First-principles data

| compound | space group | method | result |
|---|---|---|---|
| C6H16Br4Cu2N2 | P2_1/c, #14 | hybrid DFT (HSE06) | calculated direct band gap 4.00 eV; calculated band gap with SOC 3.98 eV |
| Ru2WSi | P4/mmm, #123 | DFT (r2SCAN) | volume per atom 13.5 A^3/atom |